DFT results

Crystal  Symmetry  Functional  Theoretical minimum vertical band gap [eV]
Ge5Si  P3m1  r²SCAN  0.669